Simulation summary

mBEEF run on InAl3P2As2 (P-4m2), Be substituting for Al (next to 2 As and 2 P), 1 in 12 finished: theoretical width of the largest electronic gap close to EF = 1.588 eV, theoretical E_gap (HOMO-LUMO) = 0.000 eV
HSE12s run on CsNa2F3 (Immm), (010) surface, 9.1 Å film finished: theoretical smallest valence-to-conduction band gap at the same k-point = 7.195 eV